{"formula": "hexagonal InGaO₃", "sg": "P6₃/mmc, No. 194", "case": "+1.5% uniaxial deformation along [0001]", "xc": "PBEsol", "static dielectric constant": 12.9}
{"formula": "ZnTe", "sg": "F-43m", "case": "-1% biaxial strain in the (001) plane", "xc": "PBE", "remark": "doubtful", "static dielectric constant": 12.0, "experiment": "unstrained ZnTe (cubic, F-43m): static permittivity 9.7 (298 K)"}